Computed values

amorphous InGaZnO4 (cooled at 3 K/ps), Ga atom (bonded to 5 O; 3.88 Å from the defect) at an O vacancy (charge +2; the missing O was bonded to 1 In, 1 Ga and 2 Zn; nearest metals Zn at 2.2 Å, In at 2.5 Å, Ga at 2.7 Å, Zn at 3.0 Å and In at 3.5 Å) | DFT (r2SCAN) (remark: such values missed their lab check; a learned potential made the glass; includes a lasting rearrangement of the glass) | ⁷¹Ga quadrupolar coupling constant C_Q: 17.3 MHz | quadrupolar asymmetry parameter η_Q: 0.29